compound	symmetry	method	result
LiCa2FeN2	P42/mcm	hybrid DFT (HSE06)	maximum local magnetic moment 2.55 μB; volume magnetization μ$_{0M}$ 0.00 T
BiTl$_2$LiF$_6$	Fm-3m, #225	hybrid DFT (HSE06)	calculated smallest direct band-gap energy E$_g$,dir 5.23 eV